Computed values

At the r²SCAN+rVV10 level, Ag2SnTe2S [Cmc21] shows a per-atom electron population of the occupied Ag(4d) states of 9.9, a barycentre of the filled part of the Ag 4d band referenced to the valence band edge Ev of -3.88 eV, a per-atom electron population of the occupied Sn(5s) states of 1.4, a barycentre of the filled part of the Sn 5s band referenced to the valence band edge Ev of -8.42 eV, a per-atom electron population of the occupied Sn(5p) states of 2.1 and a per-atom electron population of the occupied Te(5s) states of 1.8. At the DFT (r2SCAN) level, monoclinic Na2CeNpN4 [P2/m] shows a per-atom electron population of the occupied Ce(5d) states of 1.7, a barycentre of the filled part of the Ce 5d band referenced to the valence band edge Ev of -2.62 eV, a per-atom electron population of the occupied Ce(4f) states of 1.0, a barycentre of the filled part of the Ce 4f band referenced to the valence band edge Ev of -1.22 eV, a per-atom electron population of the occupied Np(6d) states of 1.9 and a barycentre of the filled part of the Np 6d band referenced to the valence band edge Ev of -2.84 eV.